Simulation summary

monoclinic Zn3TeSe2 in Cc, monoclinic, Te antisite on the Se site, site 4a at 0.39 0.25 0.63, in the growth that favours it most
functional: r²SCAN+rVV10 with HSE06 band edges
defect formation energy at the valence band maximum (q = 0): 0.00 eV